Calculated properties

* C4 Mo2 Nb1 Ti1 (space group P-1), neutral niobium vacancy, 32-atom simulation cell, with respect to the elemental phases: HSE06 (remark: doubtful: it includes the strain energy of another functional's geometry) E_form 4.9 eV